Computed values

MgFeGe<sub>2</sub>O<sub>6</sub> (space group C2/c) was studied in r2SCAN+U, where its E<sub>form</sub> equals -2.10 eV/atom.